Calculated properties

According to r2SCAN+rVV10, Y₆AuTe₅ [C2/m, No. 12] has a Re εr at 633 nm wavelength of 1.4 and an imaginary relative permittivity (2nk) at 633 nm of 7.4. At the r2SCAN level, La2Au4Sn3Ge [P-4m2] shows a partial DOS of Ge 4p states at EF per eV and Ge atom of 0.34.